At the PBEsol level, BaCaN$_{12}$ (space group Pm) shows a compression modulus of 38 GPa.

According to PBEsol, AgSc$_2$AsSe$_2$ (space group I$\bar{4}$m2) has a compression modulus of 56 GPa.

At the SevenNet-0 (machine-learned potential) level, Mn$_3$Ir (space group Pm$\bar{3}$n) (remark: not the ground state) shows a compression modulus of 64 GPa.

At the SevenNet-l3i5 (machine-learned potential) level, SrAgGa$_2$Sn (space group Imm2) shows a compression modulus of 48 GPa.

According to MACE-MPA-0 (machine-learned potential), Pb$_3$Hf$_2$SnO$_9$ (space group P3m1) has a compression modulus of 130 GPa.

At the PET-OMAD-S (machine-learned potential) level, Mg$_5$Sc$_3$ (space group I4/mmm) shows a compression modulus of 44 GPa.

According to rVV10, Pt2S2SeTe (space group Pm) has a compression modulus of 58 GPa.

At the PET-MAD-S 1.6 (machine-learned potential) level, Sc$_2$ZrN$_2$ (space group R$\bar{3}$m) shows a compression modulus of 121 GPa.

According to PET-OMAD-S (machine-learned potential), ZnIn3AsS4 (space group P1) has a compression modulus of 28 GPa.

At the MACE-MPA-0 (machine-learned potential) level, Ca3Ag2Si (space group P4/mmm) shows a compression modulus of 37 GPa.

According to PBEsol, CuInZrSe$_3$ (space group P2$_1$/m) has a compression modulus of 39 GPa.

At the PET-MAD-S 1.6 (machine-learned potential) level, Cs$_2$CdTe$_2$ (space group Ibam) shows a compression modulus of 15 GPa.

According to PBEsol, Pb2AlNbO6 (space group Fm-3m) has a compression modulus of 185 GPa.

At the GFN1-xTB (tight binding) level, In3P2As (space group P-4m2) shows a compression modulus of 63 GPa.

At the MACE-MPA-0 (machine-learned potential) level, NbAg$_5$ (space group P4/mmm) shows a compression modulus of 95 GPa.

At the MACE-MPA-0 (machine-learned potential) level, MgHf$_3$C$_4$ (space group Pm$\bar{3}$m) shows a compression modulus of 212 GPa.

At the rigid-ion Morse (force field) level, BaSr4O5 (space group C2/m) shows a compression modulus of 71 GPa.

According to PBEsol, PtPd$_2$Cd (space group P4/mmm) has a compression modulus of 186 GPa.

At the PET-MAD-S 1.6 (machine-learned potential) level, LaZn2GaGe (space group Imm2) shows a compression modulus of 72 GPa.

At the HISS level, Ti$_3$BC$_3$ (space group P4/mmm) shows a compression modulus of 254 GPa.

At the PBEsol level, Hf$_2$Zr$_2$P (space group P$\bar{3}$m1) shows a compression modulus of 110 GPa.

At the MACE-MPA-0 (machine-learned potential) level, SrYB2O6 (space group R-3) shows a compression modulus of 76 GPa.

According to PET-MAD-S 1.6 (machine-learned potential), Ta4P4Te3Se (space group C2) has a compression modulus of 92 GPa.

According to PET-MAD-S 1.6 (machine-learned potential), PtPd2In3 (space group P4/mmm) has a compression modulus of 117 GPa.